| crystal | symmetry | functional | E_form [eV/atom] | lab value |
|---|---|---|---|---|
| Cs2SnTe4 | C2 | r²SCAN+rVV10 | -0.68 | - |
| ZrRuPo | F4̄3m | r2SCAN | -0.52 | - |
| LuN | Fm3̄m | r2SCAN | -2.07 | formation enthalpy = -1.76 eV/atom (rock salt) |
| CaSc₃O₄ | R3̄m | r2SCAN | -3.13 | - |
| Tl₄PbBi₃ | Pmm2 | r2SCAN | 0.00 | - |
| LaTe₃S | P4/nmm | r²SCAN+rVV10 | -1.17 | - |
| WAl₂C₂ | P6₃/mmc | HSE06 | -0.03 | - |
| ZnN2O2F4 | C2/m | HSE06+D3 | -1.06 | - |